Computed values

PBEsol+D3(BJ) gives In₂Ge₂O₇ (indium germanate) (Fd-3m) an electron effective mass of 0.19 m0.

GGA-PBEsol predicts that Sc₂InAl₃N₆ (Cm) ((001) in-plane biaxial strain of -4.5%) has an electron effective mass of 0.54 m0.

PBE+D3(BJ) predicts that BiInSe2Te (R3m) (remark: doubtful) has an electron effective mass of 0.19 m0.

GGA-PBE gives Li8SrCdB4O12 (P2/m) an electron effective mass of 0.73 m0.

r2SCAN+D3(BJ) gives HgBr (I4/mmm) (+1.6% uniaxial strain along [100]) an electron effective mass of 0.35 m0.

GGA-PBE predicts that MgZnF₄ (Cmmm) has an electron effective mass of 0.51 m0.

GGA-PBE gives Na₂S (sodium sulphide) (P6₃/mmc) (at 2 GPa) an electron effective mass of 0.24 m0.

PBE+D3(BJ) gives ScBi₂SbSe₆ (R3m) an electron effective mass of 0.20 m0.

r²SCAN predicts that NaAgCl2 (P-3m1) has an electron effective mass of 0.44 m0.

LAK predicts that In2GaAlS6 (P-6m2) has an electron effective mass of 0.20 m0.

GGA-PBEsol gives GeO₂ (germania) (P6₄22) an electron effective mass of 0.38 m0.

PBE+D4 gives B₃N₂P (Amm2) an electron effective mass of 0.19 m0.

GGA-PBE predicts that 19H-SiC (P3m1) has an electron effective mass of 0.40 m0. Experimentally, SiC (α, P63mc) has an electron mass of 0.6 m_e (averaged effective mass).

GGA-PBEsol gives MgZn₃O₄ (P3m1) (-3.6% biaxial strain parallel to (11-20), zero out-of-plane strain) an electron effective mass of 0.22 m0.

revPBE predicts that matlockite-type SrFCl (P4/nmm) ((001) in-plane biaxial strain of -2.4%) has an electron effective mass of 0.56 m0.

SCAN predicts that GeSiO₄ (Cmmm) has an electron effective mass of 0.35 m0.